| Formula | Functional | Remark | Zero-frequency dielectric constant |
|---|---|---|---|
| glassy Si0.62Ba0.33Sr0.05O0.896N0.483 | r²SCAN | a learned potential made the glass | 9.852 |